tetragonal TiTaN2 [I4_1/amd, tetragonal], Ag substitutional on N, ordered alloy / DFT-r2SCAN (remark: not checked against measurements) / dissolution energy of Ag with bulk Ag and N2 as reference states: 8.25 eV
the reactant complex of the gas-phase protolysis SiH(CH3)(OH)2 + H2O → SiH(OH)3 + CH4, singlet / ωB97X-D3(BJ) / H–C distance (bond formed in the reaction): 3.38 angstrom / H-C MBO (bond formed on reaction): 0.00
near-interface N_O in an a-SiO2/a-InGaZnO4 stack, 0.3 Å from interface 1 in a-SiO2, coordinated by 1 In, 1 Si and 1 Zn / DFT-HSE06 (remark: one site in one model; includes a wider rearrangement of the stack; not converged with the cell's size; this method missed its lab check) / disproportionation energy U_eff for 2 D^q → D^(q+1) + D^(q−1), q = +2: -0.69 eV / disproportionation energy U_eff for 2 D^q → D^(q+1) + D^(q−1), q = +1: 0.78 eV / disproportionation energy U_eff for 2 D^q → D^(q+1) + D^(q−1), q = 0: -0.01 eV
α-cristobalite SiO2(101) with 4.9 single silanols per nm², band of the O-H stretch of OH bonded to B (one mode per cell) at the reacting site before the step B-O-H* + Hf(NMe2)4 → B-O-Hf(NMe2)3* + HNMe2 (earlier: BCl3 binds at O-H and loses Cl as HCl, then H2O replaces the grafted group's Cl with OH, releasing HCl (twice)), 1.6 nm² cell / DFT-PBEsol / average bond length for the stretching mode: 0.973 angstrom
single Nb atom on freestanding 1H-MoTe2 monolayer with one Te vacancy in the top Te layer, saddle-point geometry for through-sheet diffusion / r2SCAN+rVV10 (remark: the top is a crossing of two electronic states) / deformation energy, E_def, of the 2D sheet: 1.03 eV
Si0.5Ge0.5(100) p(2×2) buckled-dimer surface with 9.8 H atoms nm⁻² adsorbed on the initially clean surface, removal of one surface atom as GeH4(g), 1.23 nm² surface cell / r2SCAN+rVV10 (remark: not checked against measurements; a rebuilt layer, which a real surface needn't reach; an upper bound; one random arrangement of the alloy) / ΔE_rem (minimum over sites found, any ligands supplied by the surface): 3.59 eV
amorphous oxide of In and Zn in the atomic ratio 2:1, H atom (of a hydroxyl; nearest O at 0.977 and 1.74 Å; its O has Zn at 1.98 Å (which has 4 O), In at 2.09 Å (5 O), In at 2.52 Å (6 O)) at interstitial H (charge -1; as a hydroxyl; nearest metals In at 2.4 Å, In at 2.5 Å, In at 2.6 Å, Zn at 2.6 Å and In at 2.9 Å) / DFT-r2SCAN (remark: such values missed their lab check, which had only other elements; a learned potential made the glass; the structure isn't a minimum in HSE06; it may ionize in a larger cell; metals trap two of the electrons, and in HSE06 such forms are almost never as stable as charge +1; includes a lasting rearrangement of the glass) / ²H quadrupole coupling constant C_Q: 0.248 MHz / asymmetry η_Q of the quadrupole coupling tensor: 0.06
hydroxyl-terminated α-Al2O3(0001) at a bridging OH coverage of 15.3 nm⁻², Si atom (in a molecule with no bond to the surface; bonded to 2 H and 2 N) of intact adsorbed SiH2(NHtBu)2, surface concentration Γ = 0.73 nm⁻² / HSE06 ΔSCF on r2SCAN+rVV10 geometries (remark: not checked against measurements) / core-level Si 2p3/2 binding-energy shift (relative to Si bonded to 2 H and 2 N in gaseous SiH2(NHtBu)2): -0.74 eV
InGaZnO4 [P2/m], Re on Ga's site, Ga and Zn ordered in rows, charge +2, spin 1, about Cs symmetry, nucleus: O with 1 Re at 1.96 Å and 3 In at 2.25 to 2.31 Å, 1.96 Å from the atom with the most spin / DFT-HSE06 / ¹⁷O HFC principal value A_ii (lowest in magnitude): -6.51 MHz / intermediate-magnitude principal value of the ¹⁷O hyperfine tensor: 7.38 MHz / oxygen-17 hyperfine interaction tensor eigenvalue farthest from zero: -7.85 MHz / A_iso^core(¹⁷O): 5.85 MHz
elemental silicon, substitutional Be, charge -1, spin 1/2, about Cs symmetry, nucleus: Si with 4 Si at 2.36 to 2.37 Å, 3.91 Å from the atom with the most spin, mean of 2 alike / DD-PBE0 on HSE06 geometries (remark: probably depends on the cell's size) / atomic spin population (Voronoi partitioning): 0.024 electrons
amorphous Si3N4 with 4.3 F and 4.3 NH per nm², etch step (*N)2(*NH)SiF + H2O(g) → (*N)(*NH)SiF(OH) + *NH (H2O breaking the Si-N back bond (to *N)), at the Si that starts bonded to F at 1.59, N at 1.69, N at 1.80 and N at 1.84 Å, whose 1.84 Å bond breaks, 1.16 nm² cell / RPBE//r2SCAN+rVV10 (remark: r2SCAN+rVV10 missed its lab check on barriers; its edge-sharing tetrahedra may be unusually reactive; one patch of a glass that a learned potential made; one site of one small amorphous model; the surface is metastable, as it has a lower form) / intrinsic activation barrier (referenced to the adsorbed reactants): 1.44 eV / ΔE_TS vs. isolated reactants: 1.25 eV / reverse activation barrier: 2.61 eV
interstitial H near the HfO2/Si(001) interface, interface 2, lower Si (001) face/HfO2, 7.9 Å on the Si side, 2 Si coordination for charge +1, 1 Si coordination for charge -1 / DFT-HSE06 (remark: one site in one model) / shortest bond distance from the H atom, to a neighbouring Si, charge state 0: 1.626 angstrom / Hirshfeld spin on the main spin-bearing atom, Si, q = 0: 0.19 Bohr magnetons
aluminium nitride, Ge–Ge defect pair (Ge_Al–Ge_Al), charge +1, spin 1/2, about Cs symmetry, nucleus: Al with 4 N at 1.88 to 1.90 Å, 6.23 Å from the atom with the most spin, mean of 2 alike / DFT-HSE06 (remark: this charge is never the stable one; rough, as it's sensitive to the k-mesh; the isotropic part lacks core polarization) / smallest-magnitude principal value of the ²⁷Al hyperfine tensor: 12.7 MHz / intermediate-magnitude principal component of A(²⁷Al): 12.9 MHz / largest-magnitude principal value of the ²⁷Al hyperfine tensor: 13.5 MHz
(0001)-oriented wurtzite Al0.67Sc0.33N between shorted (111)-oriented platinum electrodes, 8 cation planes, zigzag-chain ordering, coherently strained fcc Pt, abrupt single-domain, Mo-substituted first electrode plane at the top interface, P toward the top interface / TASK on r2SCAN+rVV10 geometries (remark: not checked against measurements; an electrode reconstructed) / change in the top-interface n-type Schottky barrier height relative to the unmodified interface: -0.86 eV
gas-phase HfCl3[N(Si(CH3)3)2] → HfCl3 + N(Si(CH3)3)2, hmds: bis(trimethylsilyl)amido / ωB97M-V//ωB97X-D3(BJ) (remark: not checked against measurements) / bond dissociation energy at 0 K: 5.06 eV
amorphous-phase Ga2O3, O atom (bonded to 3 Ga; 3.53 Å from the defect) at interstitial H (charge -1; as a hydroxyl; nearest metals Ga at 2.5 Å, Ga at 2.5 Å, Ga at 2.7 Å, Ga at 2.9 Å and Ga at 3.1 Å) / DFT-r2SCAN (remark: not checked against measurements; a learned potential made the glass; metals trap two of the electrons; without the cell's charged background, about 0.2 eV higher per unit of positive charge; with the core hole its sign may differ) / initial-state O 1s binding energy relative to the average for oxygen in the defect-free film: 0.70 eV / O 1s binding energy shift without final-state effects, relative to the same atom in the absence of the defect: 0.28 eV